DFT results

1. wurtzite zinc oxide (P63mc), Ni on the Zn site, charge 0, spin 1, about Cs symmetry, nucleus: O with 4 Zn at 1.97 to 1.98 Å, 3.18 Å from the atom with the most spin: PBEsol on HSE06 geometries (remark: rough, as it's sensitive to the k-mesh) ¹⁷O hyperfine coupling (Axx + Ayy + Azz)/3 5.96 MHz, ¹⁷O anisotropic HFCC A_aniso (A∥ = A_iso + 2A_aniso) -0.25 MHz
2. monoclinic zirconia, Hf–Y defect pair (Hf(Zr)–Y(Zr)), charge +1, spin 1, about C1 symmetry, nucleus: O with 2 Zr at 2.01 to 2.14 Å and 1 Y at 2.17 Å, 2.83 Å from the atom with the most spin: HSE06 ¹⁷O hyperfine coupling (Axx + Ayy + Azz)/3 -3.58 MHz, ¹⁷O anisotropic HFCC A_aniso (A∥ = A_iso + 2A_aniso) -2.88 MHz, eQV_zz/h at the ¹⁷O nucleus -0.77 MHz, EFG asymmetry parameter η 0.55, integrated spin magnetization in the atom's Voronoi volume 0.036 electrons, net s-electron spin within the atom's projector augmented-wave sphere 0.001 electrons
3. HfO2 (Pca21), Y on Hf's site next to interstitial H, charge +1, spin 1/2, about C1 symmetry, nucleus: O with 3 Hf at 2.08 to 2.18 Å and 1 Y at 3.06 Å, 2.72 Å from the atom with the most spin: HSE06 (remark: the electron may be partly the host's own) ¹⁷O hyperfine coupling (Axx + Ayy + Azz)/3 -7.79 MHz, ¹⁷O anisotropic HFCC A_aniso (A∥ = A_iso + 2A_aniso) -8.35 MHz, eQV_zz/h at the ¹⁷O nucleus 0.78 MHz, EFG asymmetry parameter η 0.70, integrated spin magnetization in the atom's Voronoi volume 0.047 electrons, net s-electron spin within the atom's projector augmented-wave sphere 0.001 electrons
4. alpha-Al2O3 (R-3c), Y on Al's site next to interstitial O, charge -1, spin 1/2, about C1 symmetry, nucleus: O with 3 Al at 1.84 to 2.00 Å and 1 O at 1.86 Å, with the most spin: HSE06 (remark: this charge is never the stable one) ¹⁷O hyperfine coupling (Axx + Ayy + Azz)/3 -63.4 MHz, ¹⁷O anisotropic HFCC A_aniso (A∥ = A_iso + 2A_aniso) -90.5 MHz, eQV_zz/h at the ¹⁷O nucleus -6.18 MHz, EFG asymmetry parameter η 0.62, integrated spin magnetization in the atom's Voronoi volume 0.513 electrons, net s-electron spin within the atom's projector augmented-wave sphere 0.011 electrons
5. beta-Ga2O3 (C2/m), Be on Ga's site next to In on Ga's site, charge +1, spin 1, on the Ga site with 4 O at a mean 1.84 Å and the Ga site with 6 O at a mean 2.00 Å, about C1 symmetry, nucleus: O with 1 Be at 1.73 Å and 2 Ga at 1.93 to 2.11 Å, 2.59 Å from the atom with the most spin: r2SCAN on HSE06 geometries (remark: in a test radical the isotropic part was over 25% off the all-electron value) ¹⁷O hyperfine coupling (Axx + Ayy + Azz)/3 -48.7 MHz, ¹⁷O anisotropic HFCC A_aniso (A∥ = A_iso + 2A_aniso) -50.9 MHz
6. bixbyite yttrium oxide, Ca–vacancy defect pair (Ca(Y)–v(O)), charge 0, spin 1/2, on the Y site with 6 O at a mean 2.28 Å, about C1 symmetry, nucleus: O with 4 Y at 2.22 to 2.36 Å, 2.22 Å from the atom with the most spin: DD-PBE0 on HSE06 geometries ¹⁷O hyperfine coupling (Axx + Ayy + Azz)/3 -11.6 MHz, ¹⁷O anisotropic HFCC A_aniso (A∥ = A_iso + 2A_aniso) -2.92 MHz, eQV_zz/h at the ¹⁷O nucleus 0.82 MHz, integrated spin magnetization in the atom's Voronoi volume 0.048 electrons
7. HfSiO4 (I41/amd), La on Hf's site next to interstitial H, charge +1, spin 1/2, about C1 symmetry, nucleus: O with 1 Si at 1.66 Å and 2 Hf at 2.19 to 2.30 Å, 2.24 Å from the atom with the most spin: DD-PBE0 on HSE06 geometries (remark: the defect's images may have set the spin's place) ¹⁷O hyperfine coupling (Axx + Ayy + Azz)/3 -56.6 MHz, ¹⁷O anisotropic HFCC A_aniso (A∥ = A_iso + 2A_aniso) -59.2 MHz, integrated spin magnetization in the atom's Voronoi volume 0.353 electrons
8. B1 magnesium oxide, Ti–vacancy defect pair (Ti(Mg)–v(Mg)), charge -2, spin 1, about C2v symmetry, nucleus: O with 5 Mg at 1.98 to 2.05 Å, 3.65 Å from the atom with the most spin, mean of 2 alike: HSE06 ¹⁷O hyperfine coupling (Axx + Ayy + Azz)/3 -0.05 MHz, ¹⁷O anisotropic HFCC A_aniso (A∥ = A_iso + 2A_aniso) -0.23 MHz, eQV_zz/h at the ¹⁷O nucleus 1.49 MHz, EFG asymmetry parameter η 0.00, integrated spin magnetization in the atom's Voronoi volume 0.001 electrons
9. antiferrodistortive strontium titanate, Ir on the Ti site, charge +2, spin 3/2, about C1 symmetry, nucleus: O with 1 Ir at 1.91 Å, 1 Ti at 2.08 Å and 2 Sr at 2.68 to 2.77 Å, 1.91 Å from the atom with the most spin, mean of 2 alike: DD-PBE0 on HSE06 geometries (remark: some of the distortion may be the host's own) ¹⁷O hyperfine coupling (Axx + Ayy + Azz)/3 -3.51 MHz, ¹⁷O anisotropic HFCC A_aniso (A∥ = A_iso + 2A_aniso) 5.37 MHz, eQV_zz/h at the ¹⁷O nucleus -5.08 MHz, integrated spin magnetization in the atom's Voronoi volume 0.194 electrons
10. HfZrO4 (Pc), F on O's site next to Y on Hf's site, polar orthorhombic phase, Hf and Zr in alternate (001) planes, charge +1, spin 1/2, on the O site with 2 Hf and 1 Zr at a mean 2.11 Å, about C1 symmetry, nucleus: O with 2 Zr at 2.09 to 2.16 Å and 1 Hf at 2.16 Å, 2.73 Å from the atom with the most spin: PBEsol on HSE06 geometries (remark: a lower, rearranged state exists) ¹⁷O hyperfine coupling (Axx + Ayy + Azz)/3 -4.85 MHz, ¹⁷O anisotropic HFCC A_aniso (A∥ = A_iso + 2A_aniso) -9.54 MHz, eQV_zz/h at the ¹⁷O nucleus 0.89 MHz, integrated spin magnetization in the atom's Voronoi volume 0.061 electrons